Computed values

Q: What does r2SCAN+rVV10 give for Li2Tl2PuSe4 (C2/m)?
A: The enthalpy of formation is -1.15 eV per atom.

Task: estimate the r2SCAN+U result for CoFe(PO4)2 (P21/m).
Answer: enthalpy of formation -2.05 eV per atom

Q: What does r2SCAN give for HfRhP (Pnma)?
A: The enthalpy of formation is -1.32 eV per atom.

Task: estimate the r2SCAN result for SrCeNi2Ge4 (Amm2).
Answer: enthalpy of formation -0.66 eV per atom

Task: estimate the r2SCAN+U+rVV10 result for RbTi2Br8 (P-1).
Answer: enthalpy of formation -1.37 eV per atom

Q: What does r2SCAN give for Sr2Ag7Al3 (P2/m)?
A: The enthalpy of formation is -0.25 eV per atom.

Q: What does r2SCAN give for Nb3CuN (Cmcm)?
A: The enthalpy of formation is -0.59 eV per atom.

Q: What does r2SCAN give for ScNi2Zn10 (Cmcm)?
A: The enthalpy of formation is -0.25 eV per atom.

Task: estimate the r2SCAN result for TiMnAl (Amm2).
Answer: enthalpy of formation -0.30 eV per atom

Task: estimate the r2SCAN+rVV10 result for Rb2PbHfS4 (C2/c).
Answer: enthalpy of formation -1.48 eV per atom

Task: estimate the r2SCAN+U result for Sc2VMoO6 (R3).
Answer: enthalpy of formation -3.05 eV per atom

Q: What does r2SCAN give for Ti4AuInC2 (P-6m2)?
A: The enthalpy of formation is -0.76 eV per atom.

Task: estimate the r2SCAN+rVV10 result for C15H15NO3S (P-1).
Answer: enthalpy of formation -0.19 eV per atom

Task: estimate the r2SCAN result for PuHfF7 (P21).
Answer: enthalpy of formation -4.08 eV per atom

Task: estimate the r2SCAN result for La3FeWO6S3 (P63/m).
Answer: enthalpy of formation -2.70 eV per atom

Task: estimate the r2SCAN+U result for NaMg2VF8 (Cmmm).
Answer: enthalpy of formation -3.48 eV per atom